Computed values

[DFT (r2SCAN)] LiBaSb (P6_3/mmc, #194): largest eigenvalue of κ_lat (r2SCAN, phonon BTE, T = 300 K) = 3.67 W m⁻¹ K⁻¹
[DFT (r2SCAN)] CaNdMgTaO6 (Pc, #7), temperature: 300: largest eigenvalue of κ_lat (r2SCAN, phonon BTE, T = 300 K) = 4.11 W m⁻¹ K⁻¹, directionally averaged lattice thermal conductivity κl at 300 K for a monoisotopic composition (Peierls–Boltzmann equation, r2SCAN) = 3.75 W m⁻¹ K⁻¹, r2SCAN BTE 4ph share of heat-carrying phonon scattering at T = 300 K = 5.4 %, mean free path above which phonons carry half of the heat at 300 K (Boltzmann transport, r²SCAN) = 53.7 nm, κph,a (300 K, r2SCAN BTE) = 3.95 W m⁻¹ K⁻¹, r2SCAN lattice thermal conductivity κL in the b direction at 300 K from the phonon Boltzmann equation = 3.27 W m⁻¹ K⁻¹
[r2SCAN+rVV10] CaMgS2 (R-3m): largest eigenvalue of κ_lat (r2SCAN, phonon BTE, T = 300 K) = 12.04 W m⁻¹ K⁻¹
[DFT (r2SCAN)] Sc4Al4O11 (P1, #1): largest eigenvalue of κ_lat (r2SCAN, phonon BTE, T = 300 K) = 10.24 W m⁻¹ K⁻¹
[DFT (r2SCAN)] cubic pyrochlore Ca2Ta2O7: largest eigenvalue of κ_lat (r2SCAN, phonon BTE, T = 300 K) = 3.29 W m⁻¹ K⁻¹
[DFT (r2SCAN)] KPb (I4_1/acd, #142): largest eigenvalue of κ_lat (r2SCAN, phonon BTE, T = 300 K) = 0.34 W m⁻¹ K⁻¹
[DFT (r2SCAN)] scheelite SrWO4: largest eigenvalue of κ_lat (r2SCAN, phonon BTE, T = 300 K) = 3.16 W m⁻¹ K⁻¹
[r2SCAN+rVV10] NbI2Br2 (Immm, #71): largest eigenvalue of κ_lat (r2SCAN, phonon BTE, T = 300 K) = 2.62 W m⁻¹ K⁻¹
[DFT (r2SCAN)] LiSrMgSiN3 (C2/m, #12): largest eigenvalue of κ_lat (r2SCAN, phonon BTE, T = 300 K) = 8.33 W m⁻¹ K⁻¹
[DFT (r2SCAN)] Ta2Ni3Se8 (Pbam): largest eigenvalue of κ_lat (r2SCAN, phonon BTE, T = 300 K) = 19.03 W m⁻¹ K⁻¹
[r2SCAN+rVV10] Mg2ZnS3 (Cc): largest eigenvalue of κ_lat (r2SCAN, phonon BTE, T = 300 K) = 13.83 W m⁻¹ K⁻¹
[r2SCAN+rVV10] In2Te2Se (Cc): largest eigenvalue of κ_lat (r2SCAN, phonon BTE, T = 300 K) = 2.22 W m⁻¹ K⁻¹
[r2SCAN+rVV10] InSbSe (Pnma, #62), temperature: 300: largest eigenvalue of κ_lat (r2SCAN, phonon BTE, T = 300 K) = 5.97 W m⁻¹ K⁻¹, directionally averaged lattice thermal conductivity κl at 300 K for a monoisotopic composition (Peierls–Boltzmann equation, r2SCAN) = 3.26 W m⁻¹ K⁻¹, r2SCAN BTE 4ph share of heat-carrying phonon scattering at T = 300 K = 13.3 %, mean free path above which phonons carry half of the heat at 300 K (Boltzmann transport, r²SCAN) = 38.8 nm, κph,a (300 K, r2SCAN BTE) = 2.34 W m⁻¹ K⁻¹, r2SCAN lattice thermal conductivity κL in the b direction at 300 K from the phonon Boltzmann equation = 5.97 W m⁻¹ K⁻¹
[DFT (r2SCAN)] Bi2MgTiO6 (R3, #146): largest eigenvalue of κ_lat (r2SCAN, phonon BTE, T = 300 K) = 2.50 W m⁻¹ K⁻¹
[r2SCAN+rVV10] SrCd2ZnSe4 (I-4): largest eigenvalue of κ_lat (r2SCAN, phonon BTE, T = 300 K) = 0.93 W m⁻¹ K⁻¹
[r2SCAN+rVV10] CaMgZnAs2 (P3m1), temperature: 300: largest eigenvalue of κ_lat (r2SCAN, phonon BTE, T = 300 K) = 5.34 W m⁻¹ K⁻¹, directionally averaged lattice thermal conductivity κl at 300 K for a monoisotopic composition (Peierls–Boltzmann equation, r2SCAN) = 4.91 W m⁻¹ K⁻¹, r2SCAN BTE 4ph share of heat-carrying phonon scattering at T = 300 K = 9.2 %, mean free path above which phonons carry half of the heat at 300 K (Boltzmann transport, r²SCAN) = 22.3 nm, κph,a (300 K, r2SCAN BTE) = 5.34 W m⁻¹ K⁻¹, r2SCAN lattice thermal conductivity κL in the b direction at 300 K from the phonon Boltzmann equation = 5.34 W m⁻¹ K⁻¹